hexagonal gallium(III) nitride, In-Ca pair (In(Ga)–Ca(Ga)), charge +1, spin 1, about Cs symmetry, nucleus: Ga with 4 N at 1.93 to 1.96 Å, 1.96 Å from the atom with the most spin, mean of 2 alike by hybrid DFT (HSE06) (remark: the isotropic part lacks core polarization) -> ⁶⁹Ga principal hyperfine coupling constant (smallest in magnitude) -48.3 MHz, intermediate-magnitude principal value of the ⁶⁹Ga hyperfine tensor -50.5 MHz, gallium-69 hyperfine parameter along the principal axis of strongest coupling -51.7 MHz